DFT results

F_O defect in amorphous InGaZnO4 with a low mass density of 5.53 g cm⁻³, on the oxygen site formerly bound to zinc at 1.82 Å, gallium at 1.90 Å and indium at 2.21 and 2.49 Å by HSE (remark: a learned potential made the glass; not checked against measurements; one site in one model) => energy of reaction of ½F2 with the oxygen vacancy of charge 0 to give a filled site of charge +1 (Fermi level at the bottom of the conduction band, negative if energetically favourable) -3.82 eV, energy of reaction of ½F2 with the oxygen vacancy of charge +2 to give a filled site of charge +1 (Fermi level at the bottom of the conduction band, negative if energetically favourable) -4.23 eV